{"formula": "V2GaC", "sg": "P63/mmc", "xc": "r2SCAN meta-GGA", "net magnetic moment [μB/atom]": 0.00}
{"formula": "Ba5O(O2)4", "sg": "I4mm", "xc": "r2SCAN meta-GGA", "formation energy [eV/atom]": -2.17}
{"formula": "OsO2F", "sg": "C2/c", "xc": "r²SCAN+rVV10", "volume [Å³/atom]": 12.7}
{"formula": "MoSeS", "sg": "R-3m", "xc": "r²SCAN+D4", "density [g/cm³]": 5.91, "energy above competing phases [meV/atom]": 10}
{"formula": "Ag2F3", "sg": "Pnma", "xc": "r2SCAN meta-GGA", "calculated band gap [eV]": 0.52}
{"formula": "Tl4CdF6", "sg": "C2/m", "xc": "HSEsol", "volume [Å³/atom]": 20.8}
{"formula": "TiF4", "sg": "I4_1/amd", "case": "non-spin-polarized", "xc": "r²SCAN+rVV10", "formation energy [eV/atom]": -3.57, "measured": "TiF4 (Pnma): formation enthalpy = -1649 kJ/mol (298 K, fluorine bomb calorimetry)"}
{"formula": "Al2SiO4F2", "sg": "Fdd2", "xc": "DD-r²SCANH", "calculated band gap [eV]": 10.76}
{"formula": "CuMn4AsTe3", "sg": "P222_1", "xc": "r²SCAN+rVV10", "volume [Å³/atom]": 24.4}
{"formula": "LiCoVF6", "sg": "P4_2nm", "xc": "r²SCAN+U", "volume [Å³/atom]": 11.1}
{"formula": "double perovskite Pb2MgTeO6", "sg": "R-3", "xc": "DFT (PBE)", "formation energy [eV/atom]": -1.42}
{"formula": "Ba2SrWO6", "sg": "C2/m", "xc": "PBE0", "formation energy [eV/atom]": -2.81}
{"formula": "Li14Si3O13", "sg": "C2/c", "xc": "r2SCAN meta-GGA", "calculated band gap [eV]": 5.43}
{"formula": "BaMnZnP2", "sg": "P4/nmm", "xc": "r2SCAN meta-GGA", "formation energy [eV/atom]": -0.93}
{"formula": "Ba2BiF", "sg": "P4/nmm", "xc": "r²SCAN+rVV10", "volume [Å³/atom]": 33.0}
{"formula": "Cs2AgAuCl6", "sg": "I4/mmm", "xc": "r2SCAN meta-GGA", "calculated band gap [eV]": 0.66}
{"formula": "TbPt3Be2", "sg": "P6/mmm", "xc": "DFT (PBE)", "remark": "4f moments left out", "net magnetic moment [μB/atom]": 0.00}
{"formula": "Hf2PbC MAX phase", "xc": "r2SCAN meta-GGA", "net magnetic moment [μB/atom]": 0.00}
{"formula": "CaBe2Si2", "sg": "I4/mmm", "case": "non-spin-polarized", "xc": "DFT (PBE)", "volume [Å³/atom]": 15.1}
{"formula": "CaLuRu2B4", "sg": "P2_1/m", "xc": "r2SCAN meta-GGA", "density [g/cm³]": 7.87, "cohesive energy [eV/atom]": 5.99, "states at Fermi level [per eV per atom]": 0.52}
{"formula": "Cs2HgPb", "sg": "Cmcm", "xc": "DFT (PBE)", "density [g/cm³]": 5.55, "cohesive energy [eV/atom]": 1.37}
{"formula": "KCu2P", "sg": "P4/nmm", "xc": "HSEsol", "calculated band gap [eV]": 0.91}
{"formula": "Zn2(NH2)N", "sg": "C2", "xc": "r2SCAN meta-GGA", "net magnetic moment [μB/atom]": 0.00}
{"formula": "VCl2·2H2O", "sg": "C2/m", "xc": "r²SCAN+rVV10", "volume [Å³/atom]": 13.2}